Calculated properties

Crystal & Space group & Functional & Remark & Result \\
\hline
Ga4Ge4TeS3 & Pm & HSE06 hybrid DFT & doubtful: it includes the strain energy of another functional's geometry & energy of mixing from GaGeTe and GaGeS in the R-3m structure 6.976 meV/atom \\
intermetallic Zr$_5$Mo & C2/m & DFT (PBEsol) & - & density of states within about 0.2 eV of the Fermi level 1.299 states/eV per atom \\